[r²SCAN] hydrogen interstitial defect in amorphous In-Ga-Zn oxide of metal composition In:Ga:Zn = 1:3:6, 154-atom supercell, sample 4 (remark: a learned potential made the glass; the activation energy is too high, to judge by measurements): minimax barrier for long-range diffusion starting at the lowest-energy site, charge state +1 = 1.06 eV
[HSE06 ΔSCF on r2SCAN geometries] periclase (MgO), Ge on the Mg site, charge 0, atom: Ge with 6 O at 2.23 to 2.24 Å, part of the defect (remark: such values missed their lab check): Ge 2p core-level binding energy shift relative to substitutional Ge on the Mg site in charge state +2 = -2.45 eV
[PBE0-D3(BJ)//ωB97X-D3(BJ)] gas-phase ion-pair formation e⁻ + GeMe3(O2CH) → GeMe3⁺ + O2CH⁻ + e⁻ (remark: not checked against measurements): thermochemical threshold at 0 K = 7.30 eV
[HSE06 (relaxed in HSE06)] substitutional nitrogen impurity (N_O) in an amorphous oxide of In and Zn in the atomic ratio 1:1, site: O, original neighbors: Zn 1.93 Å, Zn 1.95 Å, In 2.05 Å, Zn 2.18 Å (remark: a learned potential made the glass; not checked against measurements, and a related check on crystals missed; one site in one model): correlation energy U = -0.14 eV